First-principles data

SnSiCO₆ (space group P2) was studied in PBEsol, where its calculated lowest direct band-gap energy E_dir equals 2.589 eV.